formula; space group; system; experiment; theory; remark; electron work function [eV]
ZrC; -; (110) film, about 8 Å thick; -; r²SCAN+SOC; -; 3.48
dhcp aluminum(10-11) surface; -; 7.8 Å thin film; Al (Fm-3m): work function 4.08 eV (approximate, electrode metal); LDA; -; 4.23
tantalum digermanide(0001) surface; P6222; 9.0 Å thin film; -; PBEsol; -; 4.40
rock-salt manganese(II) oxide(110) surface; -; 9.4 Å thin film; -; LDA; not the ground state; 3.81
AlNiY(10-10) surface; P-62m; 12.1 Å thin film; -; WC; -; 2.47
tetrapalladium sulfide(100) surface; P-421c; 5.1 Å thin film; -; PBEsol; -; 5.14
FeCo(010) surface; Imma; 7.9 Å thin film; -; PBEsol; -; 4.95
YbSi; -; (001) slab, around 8 Å in thickness; -; PBE; -; 3.31